compound  system  functional  remark  result
amorphous GaZnO_x (Ga/Zn = 5/1)  Ga atom (bonded to 5 O; 3.85 Å from the defect) at an O vacancy (charge 0; the missing O was bonded to 3 Ga; nearest metals Ga at 1.5 Å, Ga at 1.6 Å, Ga at 2.2 Å, Ga at 3.1 Å and Zn at 3.5 Å)  LAK on r2SCAN geometries  such values missed their lab check; a learned potential made the glass  NQCC C_Q for Ga-71 10.0 MHz
amorphous Ga2O3  Ga atom (bonded to 4 O; to 5 O without the defect; 2.28 Å from the defect) at an O vacancy (charge 0; the missing O was bonded to 3 Ga; nearest metals Ga at 1.4 Å, Ga at 1.5 Å, Ga at 2.3 Å, Ga at 3.3 Å and Ga at 3.3 Å)  HSE06 on r2SCAN geometries  such values missed their lab check; a learned potential made the glass  NQCC C_Q for Ga-71 -30.3 MHz
amorphous InGaO_x (In/Ga = 1/5)  Ga atom (bonded to 4 O; 2.71 Å from the defect) at interstitial H (charge -1; as H on metal; nearest metals Ga at 1.7 Å, Ga at 1.8 Å, Ga at 2.7 Å, Ga at 3.2 Å and Ga at 3.2 Å)  HSE06 on r2SCAN geometries  such values missed their lab check; a learned potential made the glass; usually not the lowest form at this charge; the sign means little, as η is near 1  NQCC C_Q for Ga-71 12.2 MHz
amorphous GaZnO_x (Ga/Zn = 2/1)  Ga atom (bonded to 5 O at 1.85 to 2.03 Å), undefected host, quenched structure no. 7  DFT-r2SCAN  such values missed their lab check; a learned potential made the glass  NQCC C_Q for Ga-71 15.6 MHz; quadrupolar asymmetry parameter ηQ 0.36